DFT results

| Crystal | Space group | Functional | Result |
|---|---|---|---|
| Sr₃Au₃Ge₂ | Cmcm, #63 | DFT (r2SCAN) | (ρλ)_max (worst transport axis) 319 ×10⁻¹⁶ Ω m² |
| V₃Ni₂₀B₆ | Fm-3m, #225 | DFT (r2SCAN) | single-crystal elastic constant C11 395 GPa; single-crystal elastic constant C12 188 GPa; single-crystal elastic constant C44 110 GPa |